We ran scalar-relativistic r2SCAN on an isolated pair of neutral Si and P atoms (lowest electronic state found, spin-unrestricted) and found that its twice the total spin projection (2S_z) at 1.6 Å is 1 and its twice the total spin projection (2S_z) at 1.8 Å is 1.
We ran scalar-relativistic PBE0 on the Al + Ru system (two neutral atoms in free space) (lowest electronic state found, spin-unrestricted) (remark: unlike r2SCAN's) and found that its twice the total spin projection (2S_z) at 2 Å is 3.
We ran scalar-relativistic r2SCAN on the La + Lu system (two neutral atoms in free space) (lowest electronic state found, spin-unrestricted) and found that its twice the total spin projection (2S_z) at 1.8 Å is 4, its twice the total spin projection (2S_z) at 2 Å is 0.00, its twice the total spin projection (2S_z) at 2.2 Å is 0.00, its twice the total spin projection (2S_z) at 2.4 Å is 4 and its twice the total spin projection (2S_z) at 2.6 Å is 4.
When an isolated pair of neutral C and Lu atoms (lowest electronic state found, spin-unrestricted) is calculated with scalar-relativistic ωB97M-V (remark: unlike r2SCAN's), the twice the total spin projection (2S_z) at 0.25 Å is 3.
We ran scalar-relativistic r2SCAN on an isolated pair of neutral Al and I atoms (lowest electronic state found, spin-unrestricted) and found that its twice the total spin projection (2S_z) at 1.2 Å is 0.00, its twice the total spin projection (2S_z) at 1.3 Å is 0.00, its twice the total spin projection (2S_z) at 1.4 Å is 0.00, its twice the total spin projection (2S_z) at 1.5 Å is 0.00, its twice the total spin projection (2S_z) at 1.6 Å is 0.00 and its twice the total spin projection (2S_z) at 1.8 Å is 0.00.
When an isolated pair of neutral Mo and Ru atoms (lowest electronic state found, spin-unrestricted) is calculated with scalar-relativistic r2SCAN (remark: spin-contaminated, so the true ground state's may differ), the twice the total spin projection (2S_z) at 0.4 Å is 2, the twice the total spin projection (2S_z) at 0.45 Å is 0.00, the twice the total spin projection (2S_z) at 0.5 Å is 0.00, the twice the total spin projection (2S_z) at 1.1 Å is 0.00, the twice the total spin projection (2S_z) at 1.5 Å is 2 and the twice the total spin projection (2S_z) at 1.6 Å is 2.
We ran scalar-relativistic r2SCAN on the Ga + Sn system (two neutral atoms in free space) (lowest electronic state found, spin-unrestricted) and found that its twice the total spin projection (2S_z) at 0.8 Å is 1, its twice the total spin projection (2S_z) at 0.9 Å is 1, its twice the total spin projection (2S_z) at 1 Å is 1, its twice the total spin projection (2S_z) at 1.1 Å is 1, its twice the total spin projection (2S_z) at 1.2 Å is 1 and its twice the total spin projection (2S_z) at 1.3 Å is 1.
When the H + Rh system (two neutral atoms in free space) (lowest electronic state found, spin-unrestricted) is calculated with scalar-relativistic r2SCAN, the twice the total spin projection (2S_z) at 0.05 Å is 0.00, the twice the total spin projection (2S_z) at 0.07 Å is 0.00, the twice the total spin projection (2S_z) at 0.1 Å is 0.00, the twice the total spin projection (2S_z) at 0.125 Å is 0.00, the twice the total spin projection (2S_z) at 0.15 Å is 0.00 and the twice the total spin projection (2S_z) at 0.2 Å is 0.00.
When the O + Sr system (two neutral atoms in free space) (lowest electronic state found, spin-unrestricted) is calculated with scalar-relativistic PBE0 (remark: unlike r2SCAN's), the twice the total spin projection (2S_z) at 0.5 Å is 0.00.
We ran scalar-relativistic ωB97M-V on the Mn + Cd system (two neutral atoms in free space) (lowest electronic state found, spin-unrestricted) (remark: unlike r2SCAN's) and found that its twice the total spin projection (2S_z) at 0.8 Å is 1.
When the Co + Y system (two neutral atoms in free space) (lowest electronic state found, spin-unrestricted) is calculated with scalar-relativistic r2SCAN, the twice the total spin projection (2S_z) at 0.25 Å is 0.00, the twice the total spin projection (2S_z) at 0.3 Å is 2, the twice the total spin projection (2S_z) at 0.35 Å is 2, the twice the total spin projection (2S_z) at 0.4 Å is 2, the twice the total spin projection (2S_z) at 0.45 Å is 2 and the twice the total spin projection (2S_z) at 0.5 Å is 2.
We ran scalar-relativistic Hartree-Fock on the Hf + Pt system (two neutral atoms in free space) (lowest electronic state found, spin-unrestricted) (remark: unlike r2SCAN's) and found that its twice the total spin projection (2S_z) at 2 Å is 2.
We ran scalar-relativistic r2SCAN on the F + W system (two neutral atoms in free space) (lowest electronic state found, spin-unrestricted) and found that its twice the total spin projection (2S_z) at 1.1 Å is 1, its twice the total spin projection (2S_z) at 1.2 Å is 1, its twice the total spin projection (2S_z) at 1.3 Å is 1, its twice the total spin projection (2S_z) at 1.4 Å is 1, its twice the total spin projection (2S_z) at 1.5 Å is 3 and its twice the total spin projection (2S_z) at 1.6 Å is 5.
We ran scalar-relativistic Hartree-Fock on the F + Ni system (two neutral atoms in free space) (lowest electronic state found, spin-unrestricted) (remark: unlike r2SCAN's) and found that its twice the total spin projection (2S_z) at 1.4 Å is 3 and its twice the total spin projection (2S_z) at 1.5 Å is 3.
We ran scalar-relativistic r2SCAN on an isolated pair of neutral Li and In atoms (lowest electronic state found, spin-unrestricted) and found that its twice the total spin projection (2S_z) at 0.1 Å is 2, its twice the total spin projection (2S_z) at 0.125 Å is 2, its twice the total spin projection (2S_z) at 0.15 Å is 2, its twice the total spin projection (2S_z) at 0.2 Å is 2, its twice the total spin projection (2S_z) at 0.25 Å is 2 and its twice the total spin projection (2S_z) at 0.3 Å is 2.
We ran scalar-relativistic r2SCAN on the Cu + Ba system (two neutral atoms in free space) (lowest electronic state found, spin-unrestricted) and found that its twice the total spin projection (2S_z) at 0.3 Å is 1, its twice the total spin projection (2S_z) at 0.35 Å is 1, its twice the total spin projection (2S_z) at 0.4 Å is 1, its twice the total spin projection (2S_z) at 0.45 Å is 3, its twice the total spin projection (2S_z) at 0.5 Å is 5 and its twice the total spin projection (2S_z) at 0.6 Å is 3.
When the Re + Bi system (two neutral atoms in free space) (lowest electronic state found, spin-unrestricted) is calculated with scalar-relativistic r2SCAN (remark: spin-contaminated, so the true ground state's may differ), the twice the total spin projection (2S_z) at 0.45 Å is 0.00, the twice the total spin projection (2S_z) at 1.8 Å is 0.00, the twice the total spin projection (2S_z) at 2.2 Å is 2 and the twice the total spin projection (2S_z) at 2.4 Å is 2.
When an isolated pair of neutral Ca and Lu atoms (lowest electronic state found, spin-unrestricted) is calculated with scalar-relativistic r2SCAN, the twice the total spin projection (2S_z) at 0.7 Å is 3, the twice the total spin projection (2S_z) at 0.8 Å is 1, the twice the total spin projection (2S_z) at 0.9 Å is 1, the twice the total spin projection (2S_z) at 1 Å is 1, the twice the total spin projection (2S_z) at 1.1 Å is 1 and the twice the total spin projection (2S_z) at 1.2 Å is 3.
We ran scalar-relativistic PBE0 on the Ru + Sn system (two neutral atoms in free space) (lowest electronic state found, spin-unrestricted) (remark: unlike r2SCAN's) and found that its twice the total spin projection (2S_z) at 0.45 Å is 2 and its twice the total spin projection (2S_z) at 0.6 Å is 0.00.
We ran scalar-relativistic r2SCAN on the Sb + Au system (two neutral atoms in free space) (lowest electronic state found, spin-unrestricted) and found that its twice the total spin projection (2S_z) at 1.5 Å is 2, its twice the total spin projection (2S_z) at 1.6 Å is 2, its twice the total spin projection (2S_z) at 1.8 Å is 2, its twice the total spin projection (2S_z) at 2 Å is 2, its twice the total spin projection (2S_z) at 2.2 Å is 2 and its twice the total spin projection (2S_z) at 2.4 Å is 2.
When the Mg + Bi system (two neutral atoms in free space) (lowest electronic state found, spin-unrestricted) is calculated with scalar-relativistic r2SCAN, the twice the total spin projection (2S_z) at 0.25 Å is 1, the twice the total spin projection (2S_z) at 0.3 Å is 1, the twice the total spin projection (2S_z) at 0.35 Å is 1, the twice the total spin projection (2S_z) at 0.4 Å is 1, the twice the total spin projection (2S_z) at 0.45 Å is 1 and the twice the total spin projection (2S_z) at 0.5 Å is 1.
We ran scalar-relativistic r2SCAN on an isolated N⁰–N⁰ atom pair (lowest electronic state found, spin-unrestricted) and found that its twice the total spin projection (2S_z) at 0.05 Å is 2, its twice the total spin projection (2S_z) at 0.07 Å is 0.00, its twice the total spin projection (2S_z) at 0.1 Å is 0.00, its twice the total spin projection (2S_z) at 0.125 Å is 0.00, its twice the total spin projection (2S_z) at 0.15 Å is 0.00 and its twice the total spin projection (2S_z) at 0.2 Å is 0.00.
We ran scalar-relativistic LDA on the P + La system (two neutral atoms in free space) (lowest electronic state found, spin-unrestricted) (remark: unlike r2SCAN's) and found that its twice the total spin projection (2S_z) at 0.3 Å is 2 and its twice the total spin projection (2S_z) at 1.4 Å is 0.00.
We ran scalar-relativistic r2SCAN on an isolated pair of neutral He and Sb atoms (lowest electronic state found, spin-unrestricted) and found that its twice the total spin projection (2S_z) at 0.35 Å is 1, its twice the total spin projection (2S_z) at 0.4 Å is 1, its twice the total spin projection (2S_z) at 0.45 Å is 1, its twice the total spin projection (2S_z) at 0.5 Å is 1, its twice the total spin projection (2S_z) at 0.6 Å is 1 and its twice the total spin projection (2S_z) at 0.7 Å is 1.